B2GP-PLYP-D3(BJ)//ωB97X-D3(BJ) run on gas-phase dissociative electron attachment e⁻ + HfCp2F2 → HfCpF2⁻ + Cp (remark: not checked against measurements) finished: thermochemical threshold at 0 K = 3.60 eV
RPBE at r²SCAN's lattice run on monoclinic hafnia, P on the Hf site (PHf), defect charge -1, C1 point symmetry finished: mean P–O distance (defect P to 3 O neighbours) = 1.689 angstrom
ωB97M-V//ωB97X-D3(BJ) run on gas-phase dissociation InMe(NH3)⁻ (in loosely held pieces) → In(NH3)⁻ (as loosely held pieces) + CH3 (remark: not checked against measurements; the ion is at best metastable; a dipole-bound anion wouldn't show in this basis) finished: 0 K dissociation energy = 2.09 eV
scalar-relativistic ωB97M-V run on an isolated pair of neutral Ru and W atoms, lowest electronic state found, relative to the separate atoms (remark: not checked against measurements) finished: V(r = 0.35 Å) = 10808.7 eV, V(r = 0.4 Å) = 7393.4 eV, V(r = 0.45 Å) = 5141.0 eV, V(r = 0.5 Å) = 3615.8 eV, V(r = 0.6 Å) = 1925.6 eV, V(r = 0.7 Å) = 1095.9 eV
harmonic transition-state theory on optB88-vdW//rev-vdW-DF2 run on MoOCl4* + B* → MoOCl3* + BCl* on Mo(110) (23.2 B/nm² precoverage), periodic surface cell of 1.12 square nanometres (remark: the same calculation in rev-vdW-DF2 missed its lab check on clean surfaces' barriers; the barrier may be too high, as the path starts above the reactants' lowest state; DFT didn't follow the whole path) finished: lg(k_rev/s⁻¹) at 300 °C, site-normalised, unit coverages = -9.2
LDA run on polar Pca2₁ phase of HfO2 with 12.5 cat.% Sn, unstressed, a single quasi-random Hf28Sn4O64 supercell, uniform P reversal in which polar and spacer layers trade places (remark: not checked against measurements) finished: ΔEsw (switching barrier) = 88.5 meV per formula unit, E_reversed − E_initial (dopants fixed in place) = 1.1 meV per formula unit, spontaneous polarisation along c, taken as half the switched charge = 53.9 μC cm⁻²
HSE06 on r²SCAN geometries run on amorphous In-Ga-Zn oxide (In:Ga:Zn = 1:3:2), interstitial H (charge 0; as H on metal; nearest metals Zn at 1.7 Å, Ga at 2.8 Å, Ga at 2.8 Å, Zn at 3.0 Å and Zn at 3.1 Å) (remark: not checked against measurements; a learned potential made the glass; the structure isn't a minimum in HSE06; this form is never the stable one in HSE06) finished: root-mean-square width of the entire electron spin resonance spectrum arising from indium, gallium and hydrogen hyperfine interactions = 19.6 mT, second-moment width √M2 of the full In, Ga and H ESR hyperfine envelope omitting the nucleus with the largest share of M2 = 2.1 mT, spin participation number divided by the number of atoms in the cell (N ≈ 170) = 0.025
ωB97M-V/SMD//B3LYP-D4 run on the aqueous cleavage of the Si-F bond of SiH(SiH3)2-F (a cluster model of silicon after a halogen's etch) by OH⁻, 3 further explicit waters, etchant at 1 mol/L, associative path (remark: this method missed its lab check; the change with temperature is unreliable; rough, as its top isn't a saddle) finished: Gibbs energy of activation at 80 °C taken as the largest increase from the reactants or any preceding minimum = 43.5 kJ/mol, log10(k_Eyring/s⁻¹) per bond at 80 °C with 1 mol/L etchant = 6.4
r²SCAN ΔSCF on r²SCAN+rVV10 geometries run on pristine NiAl(110), C atom (bonded to H and 2 C, and to Ni of the surface) of intact adsorbed MgCp2, surface coverage 1.08 nm⁻² (remark: its lab check passed, but had no case like this; partly dissociated, with a bond stretched by over 18%) finished: C 1s core-level binding energy relative to EF (calibrated against one experimental peak) = 284.01 eV
r²SCAN molecular dynamics run on Si(111):H (1 H per top Si) after H → Cl exchange at 5.2 sites/nm², recoil ejection of SiCl from the surface, T = 0 K, supercell area 1.15 nm², one trajectory following a 8.998 eV outward normal recoil of the whole SiCl species, with its Si atom 2.07 Å deeper than the topmost atom and 3 Si–Si bonds to the surface finished: maximum restoring force on SiCl = 4.72 eV/Å, SiCl rise at max. force = 1.10 angstrom, ejection angle from the surface normal as the SiCl clears the surface = 3 degrees, translational kinetic energy of SiCl parallel to the surface at the moment of escape = 0.00 eV, rotational and vibrational kinetic energy of SiCl on leaving the surface = 0.06 eV, slab kinetic energy as SiCl clears the surface = 1.29 eV
LAK + Boltzmann transport with a constant relaxation time run on BaPtGe3 (I4mm), r2SCAN structure (remark: the same calculation in r2SCAN missed its lab check on Hall coefficients for a constant mean free path; a component's sign depends on the scattering that is assumed) finished: ordinary low-field Hall coefficient RH for B ∥ a at 295 K (negative for electrons) = 2.96 ×10⁻¹⁰ m³/C, low-field ordinary RH (295 K, H ∥ c) = 5.55 ×10⁻¹⁰ m³/C, orientation-averaged normal Hall coefficient at 295 K (low field, negative for n-type conduction) = 3.82 ×10⁻¹⁰ m³/C
a collision-limit estimate on PBE0-D3(BJ) with Lindemann falloff run on gas-phase reaction Al(CH3CH(CH2)CH3)2(acac) → Al(CH3CH(CH2)CH3)(acac) + CH3CH(CH2)CH3, acac: acetylacetonate (remark: not checked against measurements) finished: decadic logarithm of the maximum rate coefficient in s⁻¹ at 300 °C in 100 Pa of N2 = -6.1
PBE0-D3(BJ)//ωB97X-D3(BJ) run on reaction Rh(O2CH)2(g) + e⁻ → Rh(O2CH)(g) + O2CH⁻(g) (remark: not checked against measurements) finished: thermochemical threshold at 0 K = 0.50 eV
r²SCAN on HSE06 geometries run on α-aluminum oxide, P on the Al site (PAl), charge +1, spin 1/2, about C3 symmetry, nucleus: Al with 6 O at 1.82 to 2.11 Å, 3.42 Å from the atom with the most spin, mean of 3 alike (remark: this charge is never the stable one; the isotropic part lacks core polarization) finished: ²⁷Al Fermi contact coupling A_iso = 5.84 MHz, ²⁷Al anisotropic hyperfine constant b (A∥ = a + 2b) = 0.77 MHz
ωB97M-V/SMD//B3LYP-D4 with 12 explicit outer waters plus a DLPNO-CCSD(T) correction found without them run on the aqueous half-reaction [Sn(OH)2(H2O)4]²⁺ + 2 e⁻ ⇌ [Sn(OH)2(H2O)] + 3 H2O (remark: the method's mean absolute error on like measurements is 0.09 V) finished: E⁰ vs. standard hydrogen electrode = -0.08 V
LDA on r²SCAN+rVV10 geometries run on paired Al_Hf and V_O at the 180° DW on (100) in o-Hf0.5Zr0.5O2 (Pca2_1), tetragonal pattern maintained, in-register polar layers, cation planes alternating along the c axis, defect charge +1, sites (0, 0, 0) and (0.25, -0.25, -0.25) in nonpolar parent coordinates, O site with CN = 3, DW area per defect 51 Å², DW motion keeping each O in its cation tetrahedron (remark: not checked against measurements; depends on the cell's width) finished: barrier to domain-wall motion in the defect-free reference, same wall area = 0.293 eV
scalar-relativistic r²SCAN run on an isolated pair of neutral P and Ba atoms, lowest electronic state found, positive if the Ba end is positive finished: dipole moment at R = 0.25 Å = 0.41 D, dipole moment at R = 0.3 Å = 0.62 D, dipole moment at R = 0.35 Å = -4.65 D, dipole moment at R = 0.4 Å = -4.43 D, dipole moment at R = 0.45 Å = -2.44 D, dipole moment at R = 0.5 Å = -2.37 D
GGA-PBEsol run on Pb2BiAuTe2S3 (Pmmn), r2SCAN structure, axes a < c < b (remark: without dispersion, so weakly bound layers or chains may lie too far apart) finished: ⟨vF⟩ = 8.42 ×10⁵ m/s
ωB97M-V//ωB97X-D3(BJ) run on the gas-phase dissociation TeO(OH)2⁺ → TeO(OH)⁺ + OH (remark: not checked against measurements) finished: 0 K dissociation energy = 1.96 eV
rev-vdW-DF2//r²SCAN+rVV10 run on clean W(110), reaction Hf(NMe2)4 → Hf(NMe2)3* + NMe2* (Hf(NMe2)4 = tetrakis(dimethylamido)hafnium) at a full inhibitor layer of p-toluidine (bound by toluidine → C7H8N* + ½ H2; 2.0 per nm²), 1.48 nm² periodic slab model (remark: not checked against measurements; an unconfirmed saddle; the inhibitors move aside, over an unknown barrier) finished: transition-state energy relative to the separated reactants = 1.46 eV, ΔE‡ (from the adsorbed state) = 2.29 eV, ΔETS = ETS(with inhibitor) − ETS(without inhibitor), best site on each surface = 4.47 eV
r²SCAN with HSE06 band edges run on B-niobium(V) oxide (C2/c, no. 15), Mg interstitial defect (Mg_i) (remark: a lower state may be missing) finished: E_ZPL (hole capture, initial charge +1) = 3.74 eV, dFC (hole capture, initial charge state +1) = 0.62 eV, mean phonon energy Eph for capture of a hole by the +1 charge state = 83 meV, lower limit on the Huang–Rhys factor for hole capture by a center of charge +1 = 7.5, classical barrier for nonradiative hole capture in charge state +1 = 3.92 eV, emission FWHM at 300 K for hole capture in charge state +1 = 0.56 eV
PBEsol on rescaled r²SCAN geometries run on Cu (Fm-3m), Ag-F pair (Ag on Cu's site and F on Cu's site), 108-site supercell, 4.14 Å apart, on lattice sites 4.37 Å apart, sharing 2 host neighbours (remark: the same calculation in r2SCAN missed its lab check on indium's pairs in Cu and Ag) finished: binding energy (positive for attraction) = -0.001 eV
r²SCAN+rVV10 run on amorphous SiO2 surface bearing 4.1 OH groups per nm², reaction O-H* + SiH3(NiPr2) → O-SiH2(NiPr2)* + H2 (SiH3(NiPr2) = (diisopropylamino)silane), 1.45 nm² periodic slab model (remark: this method missed its lab check on barriers; one patch of a glass that a learned potential made; the slab has a lower form) finished: transition-state energy relative to the separated reactants = 0.51 eV
r²SCAN run on low-density a-InGaZnO4 model with ρ = 4.75 g·cm⁻³, O atom (bonded to 2 In, 1 Ga and 1 Zn; 2.77 Å from the defect) at an O vacancy holding two H (charge +2; as one H on metal and a hydroxyl; the missing O was bonded to 1 In and 3 Zn; nearest metals Zn at 1.9 Å, In at 1.9 Å, Zn at 2.0 Å, Zn at 3.1 Å and Zn at 3.2 Å) (remark: such values missed their lab check; a learned potential made the glass) finished: ¹⁷O quadrupole coupling constant (C_Q) = 3.53 MHz, EFG asymmetry parameter η = 0.41